We ran DFT-PBEsol on the neutral nitrogen self-interstitial in ordered Ga0.5Al0.5N (R-3m, rhombohedral) (32-atom cell, μi = μi(pure element)) and found that its defect formation energy is 3.88 eV.
When the neutral strontium self-interstitial in strontium bromide (SrBr2) (Pnma, orthorhombic) (supercell size: 24 atoms, chemical potential limit: Br-rich) is calculated with DFT-PBE, the defect formation energy is 8.65 eV.